Computed values

Formula & Case & Functional & Remark & Result \\
\hline
bare α-Al2O3(0001) & ordered monolayer of the carboxylic acid C12H22O2 (R-COOH → RCOO* + H*, R = undec-10-enyl, H* on a surface anion) & BEEF-vdW on rev-vdW-DF2 geometries & this kind of calculation missed its lab check & surface coverage that minimizes the energy per molecule (out of 2.56, 3.41 and 5.11) 3.41 molecules/nm² \\
pristine Cu(100) & ordered monolayer of the thiol C8H18S (R-SH → RS* + ½ H2, R = octyl) & optB88-vdW on rev-vdW-DF2 geometries & this kind of calculation missed its lab check; without the metal adatoms that real thiolates bind & surface coverage that minimizes the energy per molecule (out of 3.94, 4.51 and 5.26) 3.94 molecules/nm² \\